At the BEEF-vdW level, a neutral vacant Sr site in BaSrBiAt (R3m, #160) (supercell size: 28 atoms) shows a net spin moment of the cell of 2 μB and a largest spin moment on one atom of 0.210 μB.

At the DFT (PBEsol) level, a neutral vacant Nb site in intermetallic NbRhNi₄ (F-43m, #216) (supercell size: 24 atoms) (remark: doubtful: two programs disagree under PBEsol) shows a net spin moment of the cell of 0.097 μB.

According to DFT (LDA), Bi substituting for Se in AgIn2PSe2 (I-4m2) (1 in 10) has a net spin moment of the cell of 0.925 μB and a largest spin moment on one atom of 0.439 μB.

According to r2SCAN+rVV10, substitutional vanadium on the Li site in LiLa₂FeO₆ (lithium lanthanum iron oxide) (R-3, #148) (1 of 4 replaced) (remark: not the ground state) has a net spin moment of the cell of 14 μB and a largest spin moment on one atom of 3.143 μB.

According to DFT (r2SCAN), substitutional Ti on the Nb site (site 2 of 2) in MgGeNb₂O₈ (Cm, #8) (1 of 8 replaced) (remark: doubtful: the run may have ended in a false, metastable or unconverged electronic or spin state) has a net spin moment of the cell of 0.010 μB.

According to MS0, substitutional O on the Cl site (4-fold site) in KCdCl₃ (potassium cadmium chloride) (Imma, #74) (1 of 18 replaced) has a net spin moment of the cell of 1.001 μB and a largest spin moment on one atom of 0.749 μB.

At the DFT (LDA) level, substitutional P on the S site (site 6 of 8) in TiSn₃S₈ (titanium tin sulfide) (P3m1, #156) (1 of 24 replaced) (remark: doubtful: the moment doesn't fit the electron count, so bands are partly filled on this k-mesh) shows a net spin moment of the cell of 0.729 μB and a largest spin moment on one atom of 0.240 μB.

At the r2SCAN+D3(BJ) level, a neutral vacant Zn site (site 4 of 8) in ordered ZnS₀.₃₇₅Se₀.₃₇₅Te₀.₂₅ (P3m1, #156) (supercell size: 48 atoms) (remark: doubtful) shows a net spin moment of the cell of 0.500 μB and a largest spin moment on one atom of 0.037 μB.

At the MGGAC level, substitutional O on the N site in antiferroelectric NaCN (Pmmn, #59) (1 of 16 replaced) shows a net spin moment of the cell of 1.002 μB and a largest spin moment on one atom of 0.320 μB.

At the hybrid DFT (HSE06) level, substitutional Cr on the Co site in Na₂CoSe₂ (sodium cobalt selenide) (Ibam, #72) (1 of 6 replaced) (remark: not the ground state) shows a net spin moment of the cell of 19 μB and a largest spin moment on one atom of 3.295 μB.

According to DFT (PBEsol), substitutional Ge on the Te site in zinc-blende ZnTe (1 of 16 replaced) (remark: doubtful: the moment doesn't fit the electron count, so bands are partly filled on this k-mesh) has a net spin moment of the cell of 0.889 μB and a largest spin moment on one atom of 0.151 μB.

According to DFT (PBEsol), substitutional Au on the Cd site (next to 4 S) in ordered Mg₀.₄Cd₀.₆S₀.₈Te₀.₂ (I-4m2, #119) (1 of 15 replaced) has a net spin moment of the cell of 0.972 μB and a largest spin moment on one atom of 0.117 μB.

At the DFT (r2SCAN) level, Sb substituting for S (next to 2 Cr) in LaCrS3 (Pnma) (1 in 24) shows a net spin moment of the cell of 24.9 μB and a largest spin moment on one atom of 3.062 μB.

At the DFT (PBEsol) level, substitutional Rh on the Ta site in Ta₂O₅ (tantalum oxide) (Pmmn, #59) (12.5% Rh-doped) (remark: doubtful: the moment doesn't fit the electron count, so bands are partly filled on this k-mesh) shows a net spin moment of the cell of 1.877 μB and a largest spin moment on one atom of 0.684 μB.

According to optB88-vdW, substitutional Ta on the W site in CaWO₄ (calcium tungsten oxide) (I4₁/amd, #141) (1 of 6 replaced) has a net spin moment of the cell of 0.999 μB and a largest spin moment on one atom of 0.178 μB.

According to mBJ, substitutional Pb on the Ag site in 3R-AgGaO₂ (1 of 7 replaced) has a net spin moment of the cell of 1 μB and a largest spin moment on one atom of 0.452 μB.

At the DFT (PBEsol) level, substitutional Sb on the Mg site (next to 3 Se and 1 Te) in Mg₂Cd₄Se₃Te₃ (Cm, #8) (1 of 6 replaced) (remark: doubtful: the moment doesn't fit the electron count, so bands are partly filled on this k-mesh) shows a net spin moment of the cell of 0.750 μB and a largest spin moment on one atom of 0.237 μB.

According to DFT (PBEsol), substitutional As on the S site (site 1 of 5) in CdZn₅S₅Se (Cm, #8) (1 of 15 replaced) (remark: doubtful: the moment doesn't fit the electron count, so bands are partly filled on this k-mesh) has a net spin moment of the cell of 0.750 μB and a largest spin moment on one atom of 0.206 μB.

According to DFT (PBEsol), Mo substituting for Nb in RbB2NbO6 (Pmn21) (1 in 4) has a net spin moment of the cell of 0.999 μB.

At the mTASK level, a neutral H vacancy (site 1 of 3) in Be2H3BO5 (P1) (33-atom cell) shows a net spin moment of the cell of 0.998 μB and a largest spin moment on one atom of 0.578 μB.

At the DFT (LDA) level, substitutional Hg on the Tl site in SrTl₂O₂ (strontium thallium oxide) (R-3m, #166) (1 of 14 replaced) shows a net spin moment of the cell of 1 μB and a largest spin moment on one atom of 0.223 μB.

According to DFT (r2SCAN), neutral interstitial Cu in SrCu₃O₄ (strontium copper oxide) (Cmmm, #65) (supercell size: 32 atoms) (remark: doubtful: the moment doesn't fit the electron count, so bands are partly filled on this k-mesh) has a net spin moment of the cell of 4.021 μB and a largest spin moment on one atom of 0.547 μB.

According to rVV10, substitutional Bi on the Sn site in Sn₂ZrF₈ (tin zirconium fluoride) (C2/m, #12) (1 of 6 replaced) has a net spin moment of the cell of 1 μB.

According to DFT (PBEsol), neutral interstitial Sc in BaSc₂Se₄O₁₂ (P-1, #2) (supercell size: 38 atoms) has a net spin moment of the cell of 1 μB and a largest spin moment on one atom of 0.162 μB.